Within DFT (PBEsol), diffusion of the interstitial N along the coincidence interface of NiAl(110) with N-terminated wurtzite AlN(000-1) (matched at 8:11 surface cells, rotated by 12.4°, AlN strained by 3.7% and -2.7%) (remark: the same calculation in r2SCAN missed its lab check; an idealized interface) is found to have a defect segregation energy, E$_{seg}$, from the NiAl bulk to the boundary (negative for attraction) of -2.01 eV.
diffusion of the pair of substitutional Zn and a vacancy on Ni sites along the Σ5 (310)[001] symmetric tilt grain boundary in CsCl-type NiAl was studied in DFT (r2SCAN) (remark: not checked against measurements), where its defect segregation energy, E$_{seg}$, from the NiAl bulk to the boundary (negative for attraction) equals -1.13 eV.
Within RPBE+D4, diffusion of the interstitial H along the coincidence interface of NiAl(110) with two sheets of graphene (matched at 9:20 surface cells, rotated by 30°, graphene strained by 0.8% and -1.2%) (remark: the same calculation in r2SCAN missed its lab check; an idealized interface) is found to have a defect segregation energy, E$_{seg}$, from the NiAl bulk to the boundary (negative for attraction) of -1.04 eV.
diffusion of the interstitial C along the coincidence interface of NiAl(110) with Si-terminated 3C-SiC(111) (matched at 10:14 surface cells, rotated by 10.9°, SiC strained by 1.4% and -0.6%) was studied in RPBE (remark: the same calculation in r2SCAN missed its lab check; an idealized interface), where its defect segregation energy, E$_{seg}$, from the NiAl bulk to the boundary (negative for attraction) equals -1.97 eV.